Simulation summary

1. zircon-type ZrSiO₄, V_Zr, N↑ − N↓ equivalent to 1 μB at q = -3 and 0 μB at q = -4: r²SCAN (remark: one charge is never the lowest (negative U); the carrier changes its orbital on the way; such barriers missed their lab check, and real ones can be far lower) hole capture barrier from Marcus theory (initial charge state -4) 0.10 eV
2. cubic In₂O₃, (Ti_In + V_O) complex, indium site having 6 oxygen neighbours, mean distance 2.19 Å, excess of spin-up over spin-down worth 1 μB at charge +2 and 0 μB at charge +1, charge +1 relaxed to a metastable form: HISS (remark: a lower state was found; one charge is never the lowest (negative U); the pair isn't bound at some charges; the host also self-traps holes; from an extrapolated curve; such barriers missed their lab check, and real ones can be far lower) hole capture barrier from Marcus theory (initial charge state +1) 2.07 eV
3. diamond cubic Si (space group Fd3̄m), (Ge_Si + Pt_Si) complex, N↑ − N↓ equivalent to 1 μB at q = +1 and 0 μB at q = 0: DD-r2SCAN (remark: the spin is unsure; the pair isn't bound at some charges; other motions may carry the capture; the carrier changes its orbital on the way; such barriers missed their lab check, and real ones can be far lower) Marcus barrier for conduction-band electron capture by the +1 charge state 0.54 eV
4. HfZrO₄ (space group Pc), S_O, O position, neighbour shell 2 Hf + 1 Zr averaging 2.11 Å, spin moment 0 μB at q = +2, 1 μB at q = +1, metastable at q = +1: HSE (remark: a lower electronic state was found; one charge is never the lowest (negative U); the carrier changes its orbital on the way; one vibration describes it poorly; such barriers missed their lab check, and real ones can be far lower) Marcus barrier for conduction-band electron capture by the +2 charge state 0.02 eV
5. rutile GeO2 (space group P42/mnm), N on O's site, net spin 1 μB at charge +2 and 0 μB at charge +1, in a metastable form at charge +2: r²SCAN (remark: one charge is never the lowest (negative U); one charge would lose its carrier to a band; from an extrapolated curve; such barriers missed their lab check, and real ones can be far lower) Marcus barrier for conduction-band electron capture by the +2 charge state 0.24 eV, ΔEb for hole capture, q = +1 (classical, from potential energy curves along the configuration coordinate) 0.65 eV, hole capture barrier from Marcus theory (initial charge state +1) 0.63 eV
6. baddeleyite (ZrO₂), Se_O, oxygen site having 3 zirconium neighbours, mean distance 2.09 Å, excess of spin-up over spin-down worth 0 μB at charge +2 and 1 μB at charge +1, charge +2 relaxed to a metastable form: HSE (remark: it has rearranged away from the named sites; one charge is never the lowest (negative U); such barriers missed their lab check, and real ones can be far lower) Marcus barrier for conduction-band electron capture by the +2 charge state 0.05 eV
7. ferroelectric orthorhombic HfO₂, Sr_Hf, N↑ − N↓ equivalent to 0 μB at q = 0 and 1 μB at q = -1: DD-r2SCAN (remark: a lower electronic state was found; one charge is never the lowest (negative U); from an extrapolated curve; such barriers missed their lab check, and real ones can be far lower) Marcus barrier for conduction-band electron capture by the 0 charge state 0.30 eV, hole capture barrier from Marcus theory (initial charge state -1) 0.25 eV
8. zinc-blende GaAs (space group F-43m), Be on Ga's site next to a vacancy of As, net spin 0 μB at charge 0 and 1 μB at charge -1, in a metastable form at charge 0: r²SCAN (remark: one charge is never the lowest (negative U); other motions may carry the capture; one vibration describes it poorly; such barriers missed their lab check, and real ones can be far lower) hole capture barrier from Marcus theory (initial charge state -1) 0.11 eV
9. zinc-blende SiGe, (C_Si + V_Ge) complex, atomically ordered alloy, net magnetization 0 μB/cell (q = 0), 1 μB/cell (q = -1): HISS (remark: the same atoms are lower as another defect; the spin is unsure; may be a broken-symmetry spin state; the carrier changes its orbital on the way; such barriers missed their lab check, and real ones can be far lower) hole capture barrier from Marcus theory (initial charge state -1) 0.17 eV
10. 3C-SiC (space group F-43m), Pt on Si's site, net spin 1 μB at charge +1 and 2 μB at charge 0: DD-r2SCAN (remark: the spin is unsure; the carrier changes its orbital on the way; such barriers missed their lab check, and real ones can be far lower) Marcus barrier for conduction-band electron capture by the +1 charge state 0.81 eV, hole capture barrier from Marcus theory (initial charge state 0) 0.92 eV
11. zinc-blende CdTe (space group F-43m), Mo on Cd's site, net spin 3 μB at charge +1 and 4 μB at charge 0: r²SCAN (remark: such barriers missed their lab check, and real ones can be far lower) Marcus barrier for conduction-band electron capture by the +1 charge state 0.01 eV, hole capture barrier from Marcus theory (initial charge state 0) 0.27 eV
12. cubic ZnSe, As_Se, N↑ − N↓ equivalent to 1 μB at q = 0 and 0 μB at q = -1: r²SCAN (remark: from an extrapolated curve; such barriers missed their lab check, and real ones can be far lower) Marcus barrier for conduction-band electron capture by the 0 charge state 2.39 eV, ΔEb for hole capture, q = -1 (classical, from potential energy curves along the configuration coordinate) 0.03 eV, hole capture barrier from Marcus theory (initial charge state -1) 0.01 eV